Task: estimate the WC result for tetragonal Zr$_{2}$N (001) in P4$_{2}$/mnm (film thickness 8.2 Å).
Answer: near-Fermi-level density of states (DOS, window half-width ≈ 0.2 eV) 0.934 states/eV per atom

Task: estimate the GGA-PBE result for β1-NiZn (110) (film thickness 7.7 Å).
Answer: near-Fermi-level density of states (DOS, window half-width ≈ 0.2 eV) 0.536 states/eV per atom

Task: estimate the GGA-PBEsol result for orthorhombic CoNiCuAl$_{3}$ (010) in Amm2 (film thickness 8.2 Å).
Answer: near-Fermi-level density of states (DOS, window half-width ≈ 0.2 eV) 0.486 states/eV per atom

Task: estimate the GGA-PBE result for tetragonal YPbPS in P4/mmm.
Answer: near-Fermi-level density of states (DOS, window half-width ≈ 0.2 eV) 0.067 states/eV per atom

Task: estimate the GGA-PBEsol result for hexagonal Au$_{2}$InGa$_{2}$ in P6$_{3}$/mmc.
Answer: near-Fermi-level density of states (DOS, window half-width ≈ 0.2 eV) 0.341 states/eV per atom

Q: What does BLYP give for rhombohedral CoCuSi$_{4}$ (11-20) in R-3m (film thickness 3.9 Å)?
A: The near-Fermi-level density of states (DOS, window half-width ≈ 0.2 eV) is 0.385 states/eV per atom.

Q: What does GGA-PBEsol give for β-cobalt aluminide (110) (film thickness 11.9 Å)?
A: The near-Fermi-level density of states (DOS, window half-width ≈ 0.2 eV) is 0.479 states/eV per atom.

Q: What does GGA-PBEsol give for tetragonal BaZn$_{2}$Sn$_{2}$ (100) in P4/nmm (film thickness 9.5 Å)?
A: The near-Fermi-level density of states (DOS, window half-width ≈ 0.2 eV) is 0.351 states/eV per atom.

Task: estimate the GGA-PBEsol result for a thin (100)-oriented layer of Ta$_{3}$B$_{2}$ (thickness ≈ 9 Å, Nb substituted for the outermost Ta).
Answer: near-Fermi-level density of states (DOS, window half-width ≈ 0.2 eV) 0.565 states/eV per atom

Task: estimate the PW91 result for a two-dimensional (2D) nanosheet of monoclinic VSnS$_{4}$ in C2/m (1L).
Answer: near-Fermi-level density of states (DOS, window half-width ≈ 0.2 eV) 0.459 states/eV per atom, spin polarization P close to the Fermi level 56.63 % and highest spin magnetic moment among all atomic sites 0.700 μB

Task: estimate the optB86b-vdW result for a two-dimensional (2D) nanosheet of monoclinic ReMoS$_{2}$Se$_{2}$ in C2/m (N = 2 layers).
Answer: near-Fermi-level density of states (DOS, window half-width ≈ 0.2 eV) 0.415 states/eV per atom

Task: estimate the r²SCAN result for CoNiAl2 in P4/mmm.
Answer: near-Fermi-level density of states (DOS, window half-width ≈ 0.2 eV) 0.526 states/eV per atom and Fermi-surface average of v$_{F}$ 3.982 10⁵ m/s

Q: What does PW91 give for orthorhombic Pt$_{2}$GeSi (100) in Pmn2$_{1}$ (film thickness 7.3 Å)?
A: The near-Fermi-level density of states (DOS, window half-width ≈ 0.2 eV) is 0.411 states/eV per atom.

Task: estimate the GGA-PBE result for cubic MoGe in P2$_{1}$3.
Answer: near-Fermi-level density of states (DOS, window half-width ≈ 0.2 eV) 0.721 states/eV per atom

Task: estimate the optB86b-vdW result for a sheet of NbSTe in R3m (1 layer).
Answer: near-Fermi-level density of states (DOS, window half-width ≈ 0.2 eV) 1.136 states/eV per atom

Q: What does rev-vdW-DF2 give for orthorhombic SnSi$_{2}$ in Imma (remark: doubtful)?
A: The near-Fermi-level density of states (DOS, window half-width ≈ 0.2 eV) is 0.127 states/eV per atom.

Task: estimate the LDA result for hexagonal ScCu$_{2}$N$_{2}$I (11-20) in P-6m2 (film thickness 6.5 Å).
Answer: near-Fermi-level density of states (DOS, window half-width ≈ 0.2 eV) 0.678 states/eV per atom

Task: estimate the LDA result for rhombohedral PdCoOSe (11-20) in R3m (film thickness 7.9 Å).
Answer: near-Fermi-level density of states (DOS, window half-width ≈ 0.2 eV) 0.836 states/eV per atom

Task: estimate the GGA-PBE result for hexagonal WPb$_{2}$ (11-20) in P6$_{2}$22 (film thickness 10.2 Å).
Answer: near-Fermi-level density of states (DOS, window half-width ≈ 0.2 eV) 0.746 states/eV per atom

Task: estimate the r²SCAN result for tetragonal SrCo$_{2}$As$_{2}$ (101) in I4/mmm (film thickness 7.4 Å).
Answer: near-Fermi-level density of states (DOS, window half-width ≈ 0.2 eV) 0.431 states/eV per atom, spin polarization P close to the Fermi level -35.35 % and highest spin magnetic moment among all atomic sites 0.581 μB

Task: estimate the optB88-vdW result for orthorhombic TiCrO$_{4}$ (100) in Cmmm (film thickness 12.7 Å).
Answer: near-Fermi-level density of states (DOS, window half-width ≈ 0.2 eV) 0.361 states/eV per atom, spin polarization P close to the Fermi level 100 % and highest spin magnetic moment among all atomic sites 1.978 μB

Q: What does GGA-PBE give for the (110) surface of FeCoNi2 in Pmmm (6.0 Å film)?
A: The near-Fermi-level density of states (DOS, window half-width ≈ 0.2 eV) is 0.947 states/eV per atom, the spin polarization P close to the Fermi level is -68.65 % and the highest spin magnetic moment among all atomic sites is 2.792 μB.

Q: What does GGA-PBEsol give for ThCr2Si2-type BaRh$_{2}$As$_{2}$ (101) (film thickness 11.5 Å)?
A: The near-Fermi-level density of states (DOS, window half-width ≈ 0.2 eV) is 0.518 states/eV per atom.

Task: estimate the GGA-PBEsol result for orthorhombic FeSnAs (100) in Pmn2$_{1}$ (film thickness 6.0 Å) (remark: doubtful).
Answer: near-Fermi-level density of states (DOS, window half-width ≈ 0.2 eV) 1.022 states/eV per atom